ZnCdBi4O12 (space group Pm, #6), -0.8% (100) biaxial strain; PET-OMat-S+D3(BJ) (machine-learned potential); elastic strain energy 0.960 meV atom⁻¹; average in-plane stress (tensile positive) -1.366 GPa
zinc-blende cadmium selenide (space group F-43m, #216), shear strain of +0.75% between the [001] and [110] directions; TPSS; elastic strain energy 0.111 meV atom⁻¹; τ 0.161 GPa
Fe2PtPdNi4 (space group Amm2), -1% uniaxial strain along [001]; PET-OMat-S (machine-learned potential); elastic strain energy 0.526 meV atom⁻¹; axial stress under uniaxial loading (tensile positive) -1.368 GPa
Na7LiB4O10 (space group P1), -1% biaxial strain in the (001) plane; PBE; elastic strain energy 0.554 meV atom⁻¹; average in-plane stress (tensile positive) -0.603 GPa
zinc sulfide (ZnS) (space group P3m1, #156), -3% (0001) biaxial strain; PBEsol; elastic strain energy 18.59 meV atom⁻¹; average in-plane stress (tensile positive) -5.132 GPa
low quartz (silica), +2% (0001) biaxial strain; PBE; elastic strain energy 2.015 meV atom⁻¹; average in-plane stress (tensile positive) 1.545 GPa
Mo2SSe3 (space group P3m1, #156), +2% (0001) biaxial strain; rev-vdW-DF2; elastic strain energy 10.35 meV atom⁻¹; average in-plane stress (tensile positive) 4.211 GPa
LiNbO3-type zinc metastannate, -1% [11-20] uniaxial strain; rigid-ion Morse (force field); elastic strain energy 0.873 meV atom⁻¹; axial stress under uniaxial loading (tensile positive) -2.514 GPa
In4PAs2Sb (space group R3m, #160), +1% (0001) biaxial strain; SevenNet-l3i5 (machine-learned potential); elastic strain energy 1.631 meV atom⁻¹; average in-plane stress (tensile positive) 0.845 GPa
anatase titanium dioxide (space group I41/amd, #141), -3% (001) biaxial strain; PBE; elastic strain energy 16.83 meV atom⁻¹; average in-plane stress (tensile positive) -7.570 GPa
RbRu2Ge2 (space group Fddd, #70), +2% (100) biaxial strain; PBE; elastic strain energy 6.075 meV atom⁻¹; average in-plane stress (tensile positive) 2.247 GPa
MoSSe (space group P-6m2, #187), +0.5% [0001] uniaxial strain; GFN1-xTB (tight binding) (remark: doubtful: it relaxed to a cell whose proportions differ from the given one's by over 8%); elastic strain energy 0.124 meV atom⁻¹; axial stress under uniaxial loading (tensile positive) 0.389 GPa